formula, symmetry, method, magnetic moment per atom [Bohr magnetons per atom]
CsSnP3, R-3m, vdW-DF-cx, 0.00